{"compound": "orthorhombic Ca2SiB7", "space_group": "Pnma", "method": "r²SCAN", "mass density [g/cm³]": 2.64, "formation energy ΔEcp relative to the most competing phases [meV/atom]": 30, "atomisation energy per atom [eV per atom]": 5.68, "density of states at the Fermi level [per eV per atom]": 0.12}
{"compound": "orthorhombic MnAgTe2", "space_group": "Pna21", "method": "r²SCAN", "net magnetic moment μ [μB/atom]": 1.00}
{"compound": "cubic SnFeZrMg", "space_group": "F-43m", "method": "r²SCAN", "mass density [g/cm³]": 6.86, "formation energy ΔEcp relative to the most competing phases [meV/atom]": 325, "atomisation energy per atom [eV per atom]": 3.85, "density of states at the Fermi level [per eV per atom]": 0.21}
{"compound": "trigonal BiPb2CsF8", "space_group": "P-3m1", "method": "HSE06", "volume per atom [Å3/atom]": 19.5}
{"compound": "triclinic LiNa5O3", "space_group": "P-1", "method": "PBE", "net magnetic moment μ [μB/atom]": 0.00}
{"compound": "cubic PuMnF6", "space_group": "Fm-3m", "method": "r2SCAN+U", "largest atomic magnetic moment [μB]": 4.15, "energy advantage of parallel spin alignment over the best alternative arrangement [meV per magnetic atom]": 31}
{"compound": "rhombohedral CaPbB2O6", "space_group": "R-3", "method": "r²SCAN", "mass density [g/cm³]": 5.20, "formation energy ΔEcp relative to the most competing phases [meV/atom]": -11, "atomisation energy per atom [eV per atom]": 5.79}
{"compound": "triclinic V5Cr7O24", "space_group": "P1", "method": "r2SCAN+U", "largest atomic magnetic moment [μB]": 2.33, "saturation magnetisation μ_0M_s [T]": 0.63, "energy advantage of parallel spin alignment over the best alternative arrangement [meV per magnetic atom]": 6.4}
{"compound": "TmPdIn", "space_group": "P-62m", "method": "PBE", "mass density [g/cm³]": 10.03, "formation energy ΔEcp relative to the most competing phases [meV/atom]": -35, "density of states at the Fermi level [per eV per atom]": 0.76}
{"compound": "orthorhombic TcReB4", "space_group": "Pmmn", "method": "r²SCAN", "volume per atom [Å3/atom]": 9.0}
{"compound": "sulvanite NbCu3Se4", "method": "HSE06", "net magnetic moment μ [μB/atom]": 0.00}
{"compound": "Y3Mg2N4Cl", "space_group": "R-3m", "method": "HSE06", "calculated bandgap energy [eV]": 1.84}